Computed values

We ran DFT (r2SCAN) on FeNi₂Rh in P4/mmm, No. 123 and found that its bulk modulus is 218 GPa.